Computed values

compound & system & method & remark & result \\
\hline
am-HfO$_2$ with a surface OH concentration of 6.7 per nm² & I atom (bonded to Si, and to Hf of the surface; accepting an H bond from O) of intact adsorbed SiI4, adsorbed at a surface density of 0.84 × 10¹⁴ per cm² & PBEsol ΔSCF on r2SCAN+rVV10 geometries & not checked against measurements; one small patch, and a learned potential made the glass; at best metastable, as a reacted form is lower & I 3d5/2 BE shift (reference: I attached to Si in SiI$_4$ vapor) -3.12 eV \\
clean Mo(110) surface & I atom (bonded to H, and to 2 Mo of the surface) of intact adsorbed HI, adsorbed at a surface density of 0.89 × 10¹⁴ per cm² & RPBE ΔSCF on r2SCAN+rVV10 geometries & not checked against measurements; at best metastable, as a reacted form is lower & I 3d5/2 binding energy shift relative to I bonded to H in gas-phase HI (work function of the adsorbate-free surface added) -2.17 eV \\